Calculated properties

With PET-OMAD-S (machine-learned potential), we obtain for Ag3BrI2(0 1 0) surface (No. 44) (13.5 Å film) a γ_surf of 0.07 J/m².

Calculations on intermetallic Ti2Cu3Al(10-10) surface (No. 194) (4.3 Å film) with DFT (PBEsol) yield a γ_surf of 2.03 J/m².

Calculations on intermetallic Pt2Sn5(10-11) surface (No. 166) (7.8 Å film) with DFT (PBEsol) yield a γ_surf of 0.61 J/m².

Calculations on intermetallic ZrTi2Nb6(0 0 1) surface (No. 12) (14.0 Å film) with r2SCAN+SOC yield a γ_surf of 2.16 J/m².

Calculations on the (10-10) surface of BaLa2Se3 (P-3m1) (3.8 Å film) with r2SCAN+rVV10 yield a γ_surf of 1.15 J/m².

With HISS+SOC, we obtain for intermetallic Ta2Mo9(1 0 0) surface (No. 2) (15.5 Å film) (remark: doubtful: it includes the strain energy of another functional's geometry) a γ_surf of 3.92 J/m².

With MACE-MPA-0 (machine-learned potential), we obtain for the (001) surface of USb (Fm-3m) (9.1 Å film) a γ_surf of 0.77 J/m².

Calculations on intermetallic TiW3(1 1 0) surface (No. 225) (6.7 Å film) with r2SCAN meta-GGA yield a γ_surf of 3.13 J/m².

Calculations on filled beta-Mn-type Pt2Mo3N(0 0 1) surface (3.4 Å film) with r2SCAN+SOC (remark: doubtful: it includes the strain energy of another functional's geometry) yield a γ_surf of 2.74 J/m².

With HSE06 hybrid DFT, we obtain for ordered In0.2Al0.8Sb(1 0 0) surface (No. 119) (8.8 Å film) a γ_surf of 0.57 J/m².

Calculations on intermetallic TiPtNiZn(1 0 0) surface (No. 119) (3.8 Å film) with SevenNet-0 (machine-learned potential) yield a γ_surf of 1.32 J/m².

With HSE06 hybrid DFT, we obtain for intermetallic MoAl4(1 1 0) surface (No. 87) (9.3 Å film) (remark: doubtful: it includes the strain energy of another functional's geometry) a γ_surf of 1.74 J/m².

Calculations on Nb2Hf2CN3(1 1 0) surface (No. 10) (10.7 Å film) with HISS (remark: doubtful: it includes the strain energy of another functional's geometry) yield a γ_surf of 2.16 J/m².

With r2SCAN meta-GGA, we obtain for intermetallic YScAg4(1 0 0) surface (No. 65) (7.6 Å film) a γ_surf of 1.09 J/m².

With r2SCAN meta-GGA, we obtain for RbCsHOCl(0 1 0) surface (No. 8) (10.8 Å film) a γ_surf of 0.38 J/m².

Calculations on intermetallic NiAgCu4Al2(11-20) surface (No. 160) (4.1 Å film) with EAM (force field) yield a γ_surf of 1.29 J/m².

With r2SCAN+rVV10+SOC, we obtain for the (010) surface of Pb4SnS2Se3 (Cm) (8.5 Å film) (remark: doubtful: it includes the strain energy of another functional's geometry) a γ_surf of 0.36 J/m².

Calculations on ordered Cd0.2Zn0.8S0.4Te0.6(11-20) surface (No. 160) (6.2 Å film) with DFT (PBEsol) yield a γ_surf of 0.34 J/m².

With WC, we obtain for intermetallic MgSc2Pd4Sn(11-20) surface (No. 166) (11.4 Å film) (remark: doubtful: it includes the strain energy of another functional's geometry) a γ_surf of 1.41 J/m².

Calculations on the (110) surface of MnFe3Ni2 (P4mm) (8.0 Å film) with BEEF-vdW (remark: doubtful: it includes the strain energy of another functional's geometry) yield a γ_surf of 1.98 J/m².

Calculations on the (11-20) surface of BaCuSi (P-6m2) (6.2 Å film) with r2SCAN meta-GGA yield a γ_surf of 0.78 J/m².

Calculations on a (1 0 1) slab of vanadium sulfide V5S4 (No. 87) (5.9 Å film) with HISS (remark: doubtful: it includes the strain energy of another functional's geometry) yield a γ_surf of 1.59 J/m².

Calculations on the (100) surface of Sc4AsS3 (I4/mmm) (10.4 Å film) with DFT (PBEsol) yield a γ_surf of 0.67 J/m².

With DFT (PBEsol), we obtain for chalcopyrite CGSe(1 1 0) surface (No. 122) (4.0 Å film) a γ_surf of 0.37 J/m².

Calculations on the (110) surface of Cs3H2F (I4/mmm) (6.1 Å film) with PET-MAD-S 1.6 (machine-learned potential) yield a γ_surf of 0.11 J/m².

Experimentally, Ta (bcc, Im-3m) has a mean surface energy of 2.9 J/m² (best value, extrapolated to 0 K). With DFT (PBEsol), we obtain for the (0001) surface of Ta (P63/mmc) (9.3 Å film) a γ_surf of 3.66 J/m².

With DFT (PBEsol), we obtain for a (11-20) slab of lead cadmium tin selenide Pb2CdSnSe4 (No. 160) (10.5 Å film) a γ_surf of 0.40 J/m².

With DFT (PBEsol), we obtain for intermetallic Ti3RuZn2(1 0 1) surface (No. 123) (8.8 Å film) a γ_surf of 2.37 J/m².

Calculations on the (110) surface of Cs2Zn2STe2 (C2/m) (12.4 Å film) with r2SCAN+rVV10+SOC (remark: doubtful: it includes the strain energy of another functional's geometry) yield a γ_surf of 0.30 J/m².

With r2SCAN meta-GGA, we obtain for a (11-20) slab of strontium indium oxide Sr3InO (No. 194) (10.9 Å film) a γ_surf of 0.76 J/m².

With DFT (PBEsol), we obtain for intermetallic Ba2PtAl(11-20) surface (No. 160) (4.4 Å film) a γ_surf of 0.51 J/m².

With mBEEF, we obtain for ordered Cd0.6Hg0.4S0.4Te0.6(11-20) surface (No. 160) (4.4 Å film) (remark: doubtful: it includes the strain energy of another functional's geometry) a γ_surf of 0.12 J/m².